r2SCAN+rVV10 gives the band of the bend of OH bonded to Si (mixed with the torsion of OH bonded to Si; the 3rd highest in wavenumber of 3 such; one mode per cell) at the reacting site after the step O-H* + SiMe2(NMe2)2 → O-SiMe(NMe2)2* + CH4 on amorphous SiO2 with a surface OH density of 4.1 nm⁻² (1.5 nm² per periodic cell) (remark: one small patch, and a learned potential made the glass; the product may have lower forms) a share of the named motion in the band of 39 %.
r2SCAN+rVV10 gives the band of the rock of SiH2 bonded to C and Si (mixed with the motion of the slab's own bonds; one mode per cell) at the reacting site after the step SiH3CH3(g) → SiH2CH3* + H* (at an adatom and the nearest rest atom (bare Si and bare Si)) on clean Si(111)-2×2 with adatoms (1.5 nm² per periodic cell) (remark: the product may have lower forms) a share of the named motion in the band of 67 %.